DFT results

Al₄Bi₃LaO₁₂ (Im-3m) was studied in LDA (remark: doubtful: it includes the strain energy of another functional's geometry), where its mixing energy relative to LaAlO₃ and BiAlO₃ in the Pm-3m structure equals -2.708 meV atom⁻¹.
Within LDA, Al₄BiLa₃O₁₂ (Im-3m) (remark: doubtful: it includes the strain energy of another functional's geometry) is found to have a mixing energy relative to LaAlO₃ and BiAlO₃ in the Pm-3m structure of -2.714 meV atom⁻¹.